Formula	Space group	Case	Functional	Remark	T for full site disorder (MLIP-based CE) [K]
Hf3Zr3TcSb2	#189	pair: Hf Zr	PET-MAD, in a cluster expansion on structures that the potential relaxed and DFT didn't	or higher	4000
LiSrSnGe	#63	pair: Ge Sn	PET-MAD, in a cluster expansion on structures that the potential relaxed and DFT didn't	or higher	4000
Hf3IrAu2Al3	#189	pair: Au Ir	PET-MAD, in a cluster expansion on structures that the potential relaxed and DFT didn't	or higher	4000
NbRh2B2	P31	pair: Nb Rh	PET-MAD, in a cluster expansion on structures that the potential relaxed and DFT didn't	or higher	4000